Simulation summary

a-InGaZnO4 obtained at a quenching rate of 270 K ps⁻¹, In atom (bonded to 6 O; 3.24 Å from the defect) at an O vacancy (charge +2; the missing O was bonded to 3 In; nearest metals In at 2.3 Å, In at 2.5 Å, In at 2.7 Å, In at 3.2 Å and Ga at 3.5 Å) / HSE06 on r2SCAN geometries (remark: such values missed their lab check, which had only other elements; a learned potential made the glass) / quadrupole coupling C_Q of ¹¹⁵In: 181 MHz
gaseous PBr / PBE0-D3(BJ) / dipole moment: 0.28 D / HOMO energy: -6.84 eV / calculated HOMO-LUMO gap: 3.91 eV / zero-point energy: 2.6 kJ/mol / standard entropy at 298 K: 248 J/(mol K) / harmonic wavenumber of the strongest infrared band: 441 cm-1
technetium–lutetium neutral-atom pair in isolation, lowest state identified, spin-unrestricted SCF / scalar-relativistic MP2 (remark: unlike r2SCAN's) / net number of unpaired spins (0.4 Å apart): 2
SiH2F* dissociation to SiH2* + F* over the hexagonal MoSi2(10-11) surface with Si termination / RPBE//rev-vdW-DF2 (remark: not checked against measurements; the surface itself rearranges; a pose with a barely broken bond is lower) / reaction energy (each species adsorbed separately): -0.27 eV
reaction Ni(Me-amd)2* → Ni(Me-amd)* + Me-amd* on Ni-terminated δ-Ni2Si(100) (axes b < a < c) precovered with 6.4 CH3 per nm², 1.57 nm² cell, Me-amd: N,N'-dimethylacetamidinate / harmonic transition-state theory on RPBE//rev-vdW-DF2 (remark: the barrier may be too high, as the path starts above the reactants' lowest state; the saddle has no imaginary mode on a rigid slab; the surface itself rearranges; the layer rearranges into a higher form than its reference, and a lower one may exist; DFT didn't follow the whole path; the saddle is mainly another motion than the bond's breaking; may be too fast, as any rise to the separated fragments isn't counted) / log10 of the reaction probability per collision from the gas (300 °C, if the layer doesn't block it): -32.0
ScSi (scandium silicide) (Cmcm, #63), randomly distributed Sc vacancies, c = 6.2/100 per lattice site, or 12% relative to Sc sites only / PBEsol / shortest distance from Sc to the nearest Sc: 3.23 Å / shortest distance from Sc to the nearest Si: 2.61 Å / shortest distance from Si to the nearest Si: 2.32 Å
hydroxyl-covered (0001) face of alpha-Al2O3 bearing 15.3 bridged OH groups per square nanometre, surface O atom (bonded to Al, and to P of the adsorbate; accepting an H bond from O; 0.3 Å above the adsorbate-free surface's top heavy atom) beside reacted PCl3 (split into Cl2P (on O) and HCl (with H from the slab, with no bond to the surface)), adsorbed at a surface density of 0.73 × 10¹⁴ per cm² / r2SCAN+rVV10 (remark: other products may be lower) / bond length O-Al: 1.93 Å / bond length O-P (to the adsorbate): 1.56 Å / hydrogen-bond length from H to its acceptor (accepted from O): 2.30 Å
amorphous In-Ga-Zn oxide (In:Ga:Zn = 2:2:1), O atom (bonded to 2 In and 1 Ga; 3.18 Å from the defect) at interstitial H (charge +1; as a hydroxyl; nearest metals Zn at 2.4 Å, Zn at 2.4 Å, In at 2.7 Å, In at 3.4 Å and Ga at 3.5 Å) / r2SCAN (remark: such values missed their lab check; a learned potential made the glass) / quadrupole coupling C_Q of ¹⁷O: 4.47 MHz / field-gradient asymmetry η: 0.06
cubic Y2O3 (Ia-3, #206), point defect Cu_Y, ground-state configuration in each charge state / DD-r2SCAN (remark: not checked against measurements) / lowest principal value of the elastic dipole (positive if it expands the crystal) (charge -2, Fermi level at the valence band top): 1.8 eV / middle principal value of the elastic dipole (positive if it expands the crystal) (charge -2, Fermi level at the valence band top): 4.6 eV / highest principal value of the elastic dipole (positive if it expands the crystal) (charge -2, Fermi level at the valence band top): 7.9 eV
Si dangling bond (Si₂Ge back-bonds) near the interface of HfO2/SiO2 with Si0.75Ge0.25(001) strained to the Si lattice, 0.4 Å into the Si0.75Ge0.25 from interface 1, the upper (001) face of Si0.75Ge0.25 against SiO2, total charge 0, reaction: Si• + H2O → Si-OH + H / r2SCAN (remark: one path at one site in one model; the released atom ends up bonded, not free; an end point may not be fully relaxed; the start differs between HSE06 and r2SCAN; not checked against measurements) / forward barrier: 0.91 eV
neon–bismuth neutral-atom pair in isolation, putative electronic ground state / scalar-relativistic r2SCAN / highest occupied orbital energy (3.25 Å apart): -5.45 eV / highest occupied orbital energy (3.5 Å apart): -5.51 eV
the aqueous cleavage of the Si-Si bond of SiH2(SiH3)-SiH3 (a cluster model of silicon) by F⁻ with NH4⁺, 3 further explicit waters, etchant at 1 mol/L, its parts already together, associative path / B3LYP-D4/C-PCM (remark: this method missed its lab check) / Gibbs energy rise at 25 °C (between the two points that set ωB97M-V's barrier): 125.2 kJ/mol
YPdGa intermetallic (Pnma, #62), structure optimized with r2SCAN, axes chosen so that c > a > b / r2SCAN + SOC / ballistic conductance per area (across the (111) plane): 0.491 ×10¹⁵ S/m²
β-Ga2O3 (C2/m), N on O's site, on the O site with 3 Ga neighbours at a mean 1.91 Å, net spin 1 μB at charge +4 and 0 μB at charge +3 / HISS (remark: it has rearranged away from the named sites; the same atoms are lower as another defect; one charge is never the lowest (negative U); the spin is unsure; such values missed their lab check) / emission width at 0 K (electron capture at charge +4): 0.59 eV
atomic H adsorbed on hydroxylated monoclinic ZrO2(-111), with 2.3 terminal OH, 2.3 bridging OH and 2.3 H2O per nm², coverage 0.75 per nm² / r2SCAN+rVV10 (remark: not checked against measurements) / adsorption energy (negative if bound): -0.88 eV / adsorption energy (against half a free H2 molecule): 1.45 eV
reaction HiPr-amd* → iPr-amd* + H* on Co/Si-terminated CoSi(100), HiPr-amd: N,N'-diisopropylacetamidine, iPr-amd: N,N'-diisopropylacetamidinate / rev-vdW-DF2 / N-H distance in the transition state (breaking bond): 1.36 Å / magnitude of the transition state's imaginary frequency (rigid slab): 986 cm-1 / net Bader charge on the adsorbate in the transition state: -0.43 e / zero-point correction to the forward barrier: -0.11 eV